First-principles data

According to DFT (PBEsol), the (110) surface of CuSnBiTe₃ [P2₁/m] (film thickness 7.7 Å) has a calculated band gap of 0.66 eV. According to DFT (PBEsol), the (001) surface of PtAg₂ [P2/m] (film thickness 12.3 Å) has a calculated band gap of 0.00 eV. At the r2SCAN meta-GGA level, PtAuAg2 [Pmm2] shows a calculated band gap of 0.00 eV. According to SOGGA, the (100) surface of NpAl₄ [Imma] (film thickness 4.4 Å) (remark: not the ground state) has a calculated band gap of 0.00 eV. At the WC level, the (100) surface of AuAsTe [C2/m] (film thickness 11.9 Å) shows a calculated band gap of 0.00 eV. At the HSE06 hybrid DFT level, Ru₄Rh₅ [I4/mmm] shows a calculated band gap of 0.00 eV. At the evGW0@r²SCAN level, hexagonal BaBr2 [P-62m] shows a calculated band gap of 6.07 eV. According to HSE06 hybrid DFT, the (010) surface of double perovskite Sr₂LuBiO₆ (film thickness 5.9 Å) has a calculated band gap of 2.60 eV. According to HSEsol, the (101) surface of W₄Ir₅Zn [P4/mmm] (film thickness 11.0 Å) has a calculated band gap of 0.00 eV. According to HSE06 hybrid DFT, the (010) surface of In₃Se₂S₂ [C2/m] (film thickness 3.9 Å) has a calculated band gap of 0.00 eV. According to r²SCAN+rVV10, BaPbTiSnO6 [Pmmm] has a calculated band gap of 3.04 eV. At the DFT (PBEsol) level, the (110) surface of Fe₃CoPt₄ [P4/mmm] (film thickness 5.7 Å) shows a calculated band gap of 0.00 eV. According to HSE12, thallium triiodide [Pnma] has a calculated band gap of 2.90 eV. According to HSE06 hybrid DFT, a (100)-oriented film of BaRhPdSb₂ (~9 Å thick, indexed on the ordered crystal's axes, outermost Rh replaced by Co) has a calculated band gap of 0.00 eV. At the PBEsol+DMFT level, the (111) surface of K₂VBr₆ [Fm3̄m] (film thickness 17.6 Å) shows a calculated band gap of 0.00 eV. At the HSE06+D3 level, a 2D sheet of WMoSe₂Te₂ [C2/m] (1 monolayer) shows a calculated band gap of 1.86 eV. According to HISS, the (100) surface of Ca₂Cu₂Sn [C2/c] (film thickness 14.1 Å) has a calculated band gap of 0.00 eV. According to SCAN+rVV10, PoSe₃ [Im3̄m] has a calculated band gap of 0.00 eV. According to HSE12s, the (100) surface of Zn₄O₃S [I4̄2m] (film thickness 7.2 Å) has a calculated band gap of 1.14 eV. At the DFT (PBEsol) level, PuPt [Cmcm] shows a calculated band gap of 0.00 eV. At the r2SCAN meta-GGA level, LiPbTeF [P4/nmm] shows a calculated band gap of 1.43 eV. According to HSE06 hybrid DFT, Ti₆Ge₂Pt [P6̄2m] has a calculated band gap of 0.00 eV. According to DD-r²SCANH, Cs₈AgAuBr₆ [Immm] has a calculated band gap of 3.99 eV. According to HSE06 hybrid DFT, the (112̄0) surface of Ca₂AuO₂Br [R3̄m] (film thickness 7.5 Å) has a calculated band gap of 3.65 eV.